Simulation summary

| formula | system | functional | remark | result |
|---|---|---|---|---|
| (111) surface of silicon with every outermost atom terminated by a single hydrogen atom | etch step (*Si)3Si• + CH3Cl(g) → (*Si)3SiCl + CH3(g) (the dangling bond taking Cl from CH3Cl), 1.15 nm² cell | HSE06-D3(BJ)//r²SCAN+rVV10 | this method missed its lab check on barriers; semilocal DFT tends to lower or remove radicals' barriers | activation barrier (from the adsorbed state) 0.44 eV; transition-state energy (relative to the separated reactants) 0.19 eV; reverse barrier (from the adsorbed products) 0.74 eV; overall barrier (largest rise from any state to a later one, desorption included) 0.44 eV |
| methylated amorphous SiO₂ with 2.8 Si-CH₃/nm² and 1.4 OH/nm² (model of SiOCH) | reaction C3H9OSi* + H* → C3H10OSi at a full inhibitor layer of (dimethylamino)trimethylsilane (bound by SiMe3(NMe2) + H* → SiC3H9* + C2H7N; 0.7 per nm²), 1.45 nm² cell | rev-vdW-DF2//r²SCAN+rVV10 | r2SCAN+rVV10 missed its lab check on layers' densities and losses; from a constrained structure, not a true saddle; one patch of a glass that a learned potential made; the products lie above the transition state; the saddle may be that of another motion; the slab may have a lower form | activation barrier 5.22 eV |
| Si(001)-(2×1) with spectator H adatoms and a single Ge atom in the closest equivalent top-layer site without a direct bond to the reaction site | reaction Si2H6(g) → SiH3* + SiH3* (dissociative adsorption) at the two atoms of one dimer (bare Si and bare Si), 2.36 nm² cell | HSE06-D3(BJ)//r²SCAN+rVV10 with a ωB97M-V cluster correction | r2SCAN+rVV10 missed its lab check on barriers | activation barrier (from the adsorbed state) 0.39 eV; transition-state energy (relative to the separated reactants) -0.14 eV; reverse barrier 2.65 eV; overall barrier (largest rise from any state to a later one) 0.39 eV |